SnHgAg₂Se₂Te₂ (Fmm2)
functional: vdW-DF3-opt1
enthalpy of formation: -0.11 eV/atom

D03 AlCu₃, uniaxially strained by +0.75% along [111]
functional: r2SCAN meta-GGA
lattice parameter along the a axis: 5.792 Å
mass per unit volume: 7.441 g/cm^3
mean NN distance: 2.503 Å
minimum first-shell coordination distance d_min of Cu: 2.503 Å
longest Cu–X distance (X = first-shell neighbor): 2.523 Å
mean transverse normal strain: -0.137 %
experimental value: unstrained AlCu3 (β1, Fm-3m): a = 5.84 Å (unstable phase, about 300 C)